Computed values

r2SCAN run on Eu1 Mn2 P2 (P-3m1) finished: Eu 5d projected DOS at the Fermi level (states/eV per Eu atom) = 0.16, Eu 4f projected DOS at the Fermi level (states/eV per Eu atom) = 1.50, Mn 3d projected DOS at the Fermi level (states/eV per Mn atom) = 0.13, P 3p projected DOS at the Fermi level (states/eV per P atom) = 0.083
r2SCAN run on Sr4Ag9In13 (P-6m2) finished: Sr 4d projected DOS at the Fermi level (states/eV per Sr atom) = 0.49, Ag 4d projected DOS at the Fermi level (states/eV per Ag atom) = 0.062, In 5s projected DOS at the Fermi level (states/eV per In atom) = 0.077, In 5p projected DOS at the Fermi level (states/eV per In atom) = 0.49
r2SCAN run on Al4 Au3 Ba2 In1 (P-4m2) finished: Ba 5d projected DOS at the Fermi level (states/eV per Ba atom) = 0.66, Au 5d projected DOS at the Fermi level (states/eV per Au atom) = 0.087, In 5s projected DOS at the Fermi level (states/eV per In atom) = 0.038, In 5p projected DOS at the Fermi level (states/eV per In atom) = 0.28, Al 3p projected DOS at the Fermi level (states/eV per Al atom) = 0.57
r2SCAN run on Ca1 Ge1 La2 N1 (P4/mmm) finished: Ca 3d projected DOS at the Fermi level (states/eV per Ca atom) = 0.30, La 5d projected DOS at the Fermi level (states/eV per La atom) = 0.74, La 4f projected DOS at the Fermi level (states/eV per La atom) = 0.079, Ge 4s projected DOS at the Fermi level (states/eV per Ge atom) = 0.011, Ge 4p projected DOS at the Fermi level (states/eV per Ge atom) = 0.10, N 2p projected DOS at the Fermi level (states/eV per N atom) = 0.027
r2SCAN run on Au1 Co4 Hf1 (F-43m) finished: Hf 5d projected DOS at the Fermi level (states/eV per Hf atom) = 0.68, Co 3d projected DOS at the Fermi level (states/eV per Co atom) = 1.16, Au 5d projected DOS at the Fermi level (states/eV per Au atom) = 0.13
r2SCAN run on Ba2AuGa3 (Fmmm) finished: Ba 5d projected DOS at the Fermi level (states/eV per Ba atom) = 0.52, Au 5d projected DOS at the Fermi level (states/eV per Au atom) = 0.082, Ga 4s projected DOS at the Fermi level (states/eV per Ga atom) = 0.031, Ga 4p projected DOS at the Fermi level (states/eV per Ga atom) = 0.65
r2SCAN run on Cu1 La3 Pd3 (C2/m) finished: La 5d projected DOS at the Fermi level (states/eV per La atom) = 1.10, La 4f projected DOS at the Fermi level (states/eV per La atom) = 0.092, Pd 4d projected DOS at the Fermi level (states/eV per Pd atom) = 0.13, Cu 3d projected DOS at the Fermi level (states/eV per Cu atom) = 0.087
r2SCAN run on La2Ni4AuP3 (P-4m2) finished: La 5d projected DOS at the Fermi level (states/eV per La atom) = 0.44, La 4f projected DOS at the Fermi level (states/eV per La atom) = 0.087, Ni 3d projected DOS at the Fermi level (states/eV per Ni atom) = 0.64, Au 5d projected DOS at the Fermi level (states/eV per Au atom) = 0.098, P 3p projected DOS at the Fermi level (states/eV per P atom) = 0.34
r2SCAN run on La3Rh2AgIn3 (P-62m) finished: La 5d projected DOS at the Fermi level (states/eV per La atom) = 0.74, La 4f projected DOS at the Fermi level (states/eV per La atom) = 0.11, Rh 4d projected DOS at the Fermi level (states/eV per Rh atom) = 0.39, Ag 4d projected DOS at the Fermi level (states/eV per Ag atom) = 0.063, In 5s projected DOS at the Fermi level (states/eV per In atom) = 0.037, In 5p projected DOS at the Fermi level (states/eV per In atom) = 0.67
r2SCAN run on Ga1 N4 Ti8 (I4/m) finished: Ga 4s projected DOS at the Fermi level (states/eV per Ga atom) = 0.010, Ga 4p projected DOS at the Fermi level (states/eV per Ga atom) = 0.080, Ti 3d projected DOS at the Fermi level (states/eV per Ti atom) = 0.74, N 2p projected DOS at the Fermi level (states/eV per N atom) = 0.059
r2SCAN run on Ga2 Ir2 Sr1 (P4/nmm) finished: Sr 4d projected DOS at the Fermi level (states/eV per Sr atom) = 0.19, Ir 5d projected DOS at the Fermi level (states/eV per Ir atom) = 0.36, Ga 4s projected DOS at the Fermi level (states/eV per Ga atom) = 0.049, Ga 4p projected DOS at the Fermi level (states/eV per Ga atom) = 0.28
r2SCAN run on ScW2 (Fd-3m) finished: Sc 3d projected DOS at the Fermi level (states/eV per Sc atom) = 1.15, W 5d projected DOS at the Fermi level (states/eV per W atom) = 0.74
r2SCAN run on Al1 Y5 Zn2 (I4/mcm) finished: Y 4d projected DOS at the Fermi level (states/eV per Y atom) = 0.99, Zn 3d projected DOS at the Fermi level (states/eV per Zn atom) = 0.013, Al 3p projected DOS at the Fermi level (states/eV per Al atom) = 0.87
r2SCAN run on O1 Zr4 (R-3) finished: Zr 4d projected DOS at the Fermi level (states/eV per Zr atom) = 0.38, O 2p projected DOS at the Fermi level (states/eV per O atom) = 0.013
r2SCAN+rVV10 run on I2 O2 W1 (P4/mmm) finished: W 5d projected DOS at the Fermi level (states/eV per W atom) = 0.12, O 2p projected DOS at the Fermi level (states/eV per O atom) = 0.009, I 5p projected DOS at the Fermi level (states/eV per I atom) = 0.34
r2SCAN run on HoPd2Si (Pnma) finished: Ho 5d projected DOS at the Fermi level (states/eV per Ho atom) = 0.44, Pd 4d projected DOS at the Fermi level (states/eV per Pd atom) = 0.15, Si 3p projected DOS at the Fermi level (states/eV per Si atom) = 0.32
r2SCAN run on Hg3 Os1 Sc4 (P4/mmm) finished: Sc 3d projected DOS at the Fermi level (states/eV per Sc atom) = 0.91, Os 5d projected DOS at the Fermi level (states/eV per Os atom) = 0.13, Hg 5d projected DOS at the Fermi level (states/eV per Hg atom) = 0.032
r2SCAN run on Al5 Rh4 Zr1 (P4/mmm) finished: Zr 4d projected DOS at the Fermi level (states/eV per Zr atom) = 0.65, Rh 4d projected DOS at the Fermi level (states/eV per Rh atom) = 0.31, Al 3p projected DOS at the Fermi level (states/eV per Al atom) = 0.14
r2SCAN run on Al4 Sc3 Zn2 (C2/m) finished: Sc 3d projected DOS at the Fermi level (states/eV per Sc atom) = 0.90, Zn 3d projected DOS at the Fermi level (states/eV per Zn atom) = 0.016, Al 3p projected DOS at the Fermi level (states/eV per Al atom) = 0.23
r2SCAN run on Ga8 Ni3 Y3 (C2/m) finished: Y 4d projected DOS at the Fermi level (states/eV per Y atom) = 0.51, Ni 3d projected DOS at the Fermi level (states/eV per Ni atom) = 0.44, Ga 4s projected DOS at the Fermi level (states/eV per Ga atom) = 0.032, Ga 4p projected DOS at the Fermi level (states/eV per Ga atom) = 0.22
r2SCAN run on Ga3 Pd2 Zr2 (C2/m) finished: Zr 4d projected DOS at the Fermi level (states/eV per Zr atom) = 0.70, Pd 4d projected DOS at the Fermi level (states/eV per Pd atom) = 0.18, Ga 4s projected DOS at the Fermi level (states/eV per Ga atom) = 0.021, Ga 4p projected DOS at the Fermi level (states/eV per Ga atom) = 0.21
r2SCAN run on Co1 Mg1 Sc1 (I4mm) finished: Sc 3d projected DOS at the Fermi level (states/eV per Sc atom) = 0.52, Co 3d projected DOS at the Fermi level (states/eV per Co atom) = 0.29
r2SCAN run on Ba3 In1 Ir2 O9 (P6_3/mmc) finished: Ba 5d projected DOS at the Fermi level (states/eV per Ba atom) = 0.042, In 5s projected DOS at the Fermi level (states/eV per In atom) = 0.00, In 5p projected DOS at the Fermi level (states/eV per In atom) = 0.012, Ir 5d projected DOS at the Fermi level (states/eV per Ir atom) = 0.90, O 2p projected DOS at the Fermi level (states/eV per O atom) = 0.20
r2SCAN run on As1 Ir1 Y1 (P-62m) finished: Y 4d projected DOS at the Fermi level (states/eV per Y atom) = 0.41, Ir 5d projected DOS at the Fermi level (states/eV per Ir atom) = 0.44, As 4s projected DOS at the Fermi level (states/eV per As atom) = 0.029, As 4p projected DOS at the Fermi level (states/eV per As atom) = 0.17